{"compound": "CrPd4Au4", "space_group": "I4/mmm, no. 139", "method": "MACE-MPA-0 (machine-learned potential)", "remark": "not the ground state", "Hill shear modulus [GPa]": 41.48, "Young's modulus (Voigt–Reuss–Hill average) [GPa]": 113.0, "elastic stiffness constant C11 [GPa]": 201.8, "elastic stiffness constant C12 [GPa]": 90.25, "elastic stiffness constant C13 [GPa]": 120.2, "elastic stiffness constant C33 [GPa]": 169.0}
{"compound": "MgRuSi4", "space_group": "Fmmm", "system": "neutral Mg vacancy, 24-atom cell, from the pure elements", "method": "WC", "remark": "doubtful: it includes the strain energy of another functional's geometry", "energy of formation [eV]": 1.24}
{"compound": "MgCd2Zn4O7", "space_group": "Cm, no. 8", "system": "neutral antisite Zn on the Cd sublattice (Zn_Cd) (site 1 of 2), 42-atom cell, μi = μi(pure element)", "method": "r²SCAN", "energy of formation [eV]": -0.71}
{"compound": "InAl3GaSb5", "space_group": "Cm", "method": "HSE", "remark": "doubtful", "me* [m₀]": 0.16}